Compound  Symmetry  Case  Method  Remark  Result
Si(111) with every atop Si site capped by one H atom  -  ordered monolayer of the alkene C8H8 (Si-H* + R-CH=CH2 → Si-CH2CH2R*, R = phenyl)  optB88-vdW on rev-vdW-DF2 geometries  not checked against measurements; a small difference, which magnifies errors  grafting energy per additional molecule between grafting densities of 3.13 and 3.91 nm⁻² (negative = favourable) -2.4 eV; grafting energy per additional molecule between grafting densities of 3.91 and 5.21 nm⁻² (negative = favourable) -0.7 eV
Sr-In compound SrIn4  No. 139  relaxed using the r2SCAN functional  LAK  -  mean Fermi velocity vF 10.6 ×10⁵ m/s
H loss from adsorbed CH2CHCH2 to give CH2CHCH* and H* on the Co/Si termination of CoSi(100) in the presence of preadsorbed Si (13.7 atoms nm⁻²)  -  A = 1.17 nm²  RPBE//rev-vdW-DF2  the barrier may be far too high, as the path may not begin at the reactant's lowest pose  ΔEa,app (covered − clean), with gas-phase reference states 0.24 eV
fluorine-passivated α-Al2O3(0001) with 10.2 fluorine atoms per nm²  -  reaction Al(hfac)* + 2 F* → Al vacancy + AlF2(hfac)(g) at a top Al atom (originally bonded to 3 F and 3 O), 1.37 nm² supercell with the surface rebuilt  HSE06-D3(BJ)//r²SCAN+rVV10  not checked against measurements; the starting site has a lower form; the surface has many rebuilt forms, and lower ones may exist  desorption energy of the etching product 4.68 eV
amorphous In-Ga-Zn oxide (In:Ga:Zn = 2:1:1)  -  O atom (bonded to 2 In and 2 Zn; 2.99 Å from the defect) at interstitial H (charge -1; as a hydroxyl; nearest metals In at 2.6 Å, In at 2.7 Å, Zn at 2.8 Å, Ga at 2.8 Å and Zn at 3.2 Å)  HSE06 on r²SCAN geometries  such values missed their lab check; a learned potential made the glass; it may ionize in a larger cell; metals trap two of the electrons, and in HSE06 such forms are almost never as stable as charge +1  NQCC C_Q for ¹⁷O 2.07 MHz
(CH3)3CN adsorbed on Si-terminated tetragonal MoSi2(112)  -  A = 1.24 nm²  r²SCAN+rVV10//rev-vdW-DF2  not checked against measurements  Ē_f per adsorbate (θ = 0.8 nm⁻², zero of energy: CH4(g), NH3(g), H2(g)) 2.06 eV; Ē_f per adsorbate (θ = 1.6 nm⁻², zero of energy: CH4(g), NH3(g), H2(g)) 2.09 eV; Ē_f per adsorbate (θ = 2.4 nm⁻², zero of energy: CH4(g), NH3(g), H2(g)) 2.22 eV; Ē_f per adsorbate (θ = 3.2 nm⁻², zero of energy: CH4(g), NH3(g), H2(g)) 2.41 eV; Ē_f per adsorbate (θ = 4.0 nm⁻², zero of energy: CH4(g), NH3(g), H2(g)) 2.83 eV
one Cl2 molecule on free-standing monolayer h-BN with a four-atom hole (one N and its three neighbours) whose 6 rim atoms are replaced by O  -  -  r²SCAN+rVV10  -  ZPE correction to the energy of the transition state for passing through, relative to the free gas 0.040 eV
layer of atomic O on the Ir(111) surface  -  O coverage of 5.2 atoms/nm²  r²SCAN+rVV10 on rescaled rev-vdW-DF2 geometries  the same calculation in rev-vdW-DF2 missed its lab check on pure metals  mean adsorption energy per O atom (O taken from gaseous H2O minus H2, negative if exothermic) 0.60 eV
HCl on an initially clean (010) face of NiSi, orthorhombic Pnma cell, shortest axis b  -  adsorbed as the whole molecule, 0.89 per square nanometre  r²SCAN+rVV10  not checked against measurements; the thin slab distorts; the surface is metastable, as it has a lower form; at best metastable, as a reacted form is lower in r2SCAN+rVV10  adsorption energy E_ads (negative = exothermic) -0.34 eV
SiFI_ad → SiI_ad + F_ad on PtSi (011) (Si-terminated, axes b < a < c)  -  -  harmonic transition-state theory on rev-vdW-DF2  this method missed its lab check on barriers  log₁₀ of the forward rate constant kf (s⁻¹) at 200 °C 6.2; log₁₀ of the forward rate constant kf (s⁻¹) at 300 °C 7.3; log₁₀ of the forward rate constant kf (s⁻¹) at 400 °C 8.0; 300 °C reverse rate constant per site at unit coverages, log10(k/s⁻¹) 3.1
gaseous SiH2(OSiH3)  -  name: dihydrido(siloxo)silicon  ωB97M-V//ωB97X-D3(BJ)  -  weight of Si-centered 3p orbitals in the relaxed anion's excess-electron orbital 65 %; weight of Si-centered 3s orbitals in the relaxed anion's excess-electron orbital 21 %; weight of H-centered 1s orbitals in the relaxed anion's excess-electron orbital 10 %; r_rms (added-electron orbital, anion at its optimized geometry) 1.8 Å
non-crystalline In–Ga–Zn oxide with [In]:[Ga]:[Zn] = 2:1:3  -  In atom (with a share of the trapped electrons; neighbours O at 2.05, 2.27, 2.29 and 2.58 Å; nearest metal Zn at 2.59 Å; 4.78 Å from the defect) at an O vacancy holding one H (charge -1; as H on metal; the missing O was bonded to 2 In and 2 Zn; nearest metals Zn at 1.9 Å, In at 1.9 Å, Zn at 2.3 Å, In at 2.6 Å and Zn at 3.7 Å)  HSE06 on r²SCAN geometries  such values missed their lab check, which had only other elements; a learned potential made the glass; it may ionize in a larger cell; metals trap two of the electrons, and in HSE06 such forms are almost never as stable as charge +1  C_Q(¹¹⁵In) -523 MHz; asymmetry parameter η of the electric field gradient tensor 0.44
non-crystalline In–Ga–Zn oxide with [In]:[Ga]:[Zn] = 1:1:4  -  Zn atom (neighbours O at 1.90, 2.00, 2.01, 2.10 and 2.49 Å; nearest metal Zn at 2.77 Å; 4.0 Å from the defect) at an O vacancy (charge +1; the missing O was bonded to 2 Ga and 1 Zn; nearest metals Ga at 1.6 Å, Zn at 1.8 Å, Ga at 2.0 Å, Ga at 3.3 Å and Ga at 3.4 Å)  HSE06 on r²SCAN geometries  a learned potential made the glass; it may ionize in a larger cell; this form is never the stable one in HSE06  atomic s spin population ρs in the PAW sphere 0.005 electrons; l = 1 projected spin population in the atom's PAW augmentation sphere 0.004 electrons; d-orbital spin population in the atom's PAW sphere 0.000 electrons
a free-standing (001) film of 6 cation layers cut from polar orthorhombic (Pca21) HfO2  -  polar axis c, with 2 H2O taken up on each face and 1 × (H⁺ taken off on the positive face and H⁺ added on the negative face) per 26 Å² cell  LDA on r²SCAN+rVV10 geometries  not checked against measurements; sensitive to the arrangement of H  vacuum level step across the film (positive-polarization side minus negative-polarization side) 0.67 eV
AlN (aluminum nitride)  No. 186  Te solute atom at an N lattice site near the I1 SF on (0001), q = +1  PBEsol on r²SCAN geometries  not checked against measurements; a lower structure may be missing  dopant segregation energy at the site closest to the fault plane, taken from the side of the polar fault with the lower dopant energy, negative values meaning segregation is favored -0.091 eV
O vacancy with 2 added H near the a-SiO2/a-InGaZnO4 interface (model 2)  -  1.8 Å deep in a-SiO2, measured from interface 2  HSE06  one site in one model; the passivant doesn't stay bonded at the defect; its depth differs with its charge; not checked against measurements  energy required to remove 2 H as free atoms, with EF at the VBM of amorphous InGaZnO4 9.65 eV; Eb relative to 2 free H atoms (positive if bound), EF at midgap of a-InGaZnO4 7.03 eV
HfO2 (polar orthorhombic, No. 29) doped with Y and Nb on 12.5% and 12.5% of the cation sites respectively  -  stress-free, one Hf24Y4Nb4O64 SQS, monodomain, 1 = long axis, 3 = polarization direction with fluorite as the nonpolar reference  HSE06  not checked against measurements  C44 89 GPa; C55 74 GPa; C66 118 GPa
LaF3(0001)  -  ligand transfer F* + SiCl4 → Cl* + SiFCl3, which hands Cl to a top La atom (originally bonded to 9 F; already with 2 Cl in place of as many F), 1.33 nm² cell  r²SCAN+rVV10  this method missed its lab check on barriers; a higher saddle may lie on the way; other bonds change too  activation energy Ea, referenced to the adsorbed state 0.63 eV; TS energy relative to separated reactants -0.02 eV; barrier for the reverse step, starting from the adsorbed products 1.24 eV; Ea,overall (largest rise from any state to a later one, incl. desorption) 0.67 eV
wurtzite AlN with Zn on 25% of the cation sites and Zr on 25% of the cation sites  -  stress-free, one quasi-random Al24Zn12Zr12N48 cell  LDA  not checked against measurements  lattice parameter a 3.265 Å; c-axis lattice constant 4.993 Å
electron-induced dipolar dissociation of gaseous TeBr(NH2) into Br⁻ and Te(NH2)⁺  -  -  r²SCAN-D4//ωB97X-D3(BJ)  not checked against measurements; a ground state's spin is unsure  thermochemical threshold Eth(0 K) 7.08 eV
low quartz (SiO2)  -  substitutional rhenium on the silicon site, charge -1, spin 2, about C2 symmetry, nucleus: O with 1 Si at 1.57 Å and 1 Re at 1.95 Å, 1.95 Å from the atom with the most spin, mean of 2 alike  HSE06  the ground state is unsure  smallest-magnitude principal value of the ¹⁷O hyperfine tensor 0.28 MHz; ¹⁷O principal hyperfine coupling constant (middle by magnitude) -5.14 MHz; ¹⁷O HFC principal value Aii (greatest in magnitude) -8.60 MHz; core correction A1c to the ¹⁷O Fermi-contact hyperfine coupling 3.14 MHz
F-doped monolayer MoS2, F substituting for S at 1.4 nm⁻²  -  reaction S(surface) + 1/2 F2(g) → F(surface) + 1/2 S2(g), cell area 1.40 nm²  r²SCAN+rVV10  not checked against measurements  average ΔE of reaction over the coverage range from zero to the present coverage 0.04 eV
the reaction Ru(chd)* → Ru* + chd* on Ru(0001) precovered with 1.9 C6H6 per nm²  -  1.59 nm² cell, chd: 1,3-cyclohexadiene  harmonic transition-state theory on r²SCAN+rVV10//rev-vdW-DF2  the same calculation in rev-vdW-DF2 missed its lab check on clean surfaces' barriers; the saddle is mainly another motion than the bond's breaking  log₁₀ of the forward rate constant kf (s⁻¹) at 200 °C -12.7; log₁₀ of the forward rate constant kf (s⁻¹) at 300 °C -8.4; log₁₀ of the forward rate constant kf (s⁻¹) at 400 °C -5.4; 300 °C reverse rate constant per site at unit coverages, log10(k/s⁻¹) -4.5
clean Pt(111)  -  one impact of a neutral 6.8 eV Xe atom, snapshot at maximum force on the projectile, 45° off normal, 0 K slab, initial line of flight 0.92 and 1.05 Å from two outermost-layer Pt atoms  r²SCAN molecular dynamics  one trajectory, not a mean  F_net on the projectile 14.1 eV/Å; distance from the impinging particle to its closest platinum neighbor 2.12 Å; depth z of the projectile (z = 0 at the topmost host atom, z > 0 below) -1.95 Å; projectile's kinetic energy 2.40 eV